First-principles data

1. pristine Cu(111), N atom (bonded to H and 2 C, and to Cu of the surface) of intact adsorbed HNEtMe, areal coverage of 1.14 per square nanometer: r2SCAN on r2SCAN+rVV10 geometries ground-state q_Bader(N) -1.14 e, Bader charge on N in the core-hole state, including the charge of the hole -1.20 e, gain in QTAIM electron population of the adsorbate due to the core hole (exaggerates the charge transfer) 0.41